Calculated properties

At the revTPSS level, neutral Sb on the As site (site 2 of 4) in Ga8PAs4Sb3 (Cm) (supercell size: 32 atoms, reference: pure elements) (remark: doubtful: it includes the strain energy of another functional's geometry) shows a defect formation enthalpy ΔHf of 0.44 eV.

According to r²SCAN+D3(BJ), an In-for-Sn substitution (site 2 of 2) in Sn3Zr2S10 (P-3m1) (1/9 substitution) has a net μ_spin per cell of 1 μ_B and a largest atomic spin magnetic moment of 0.134 μ_B.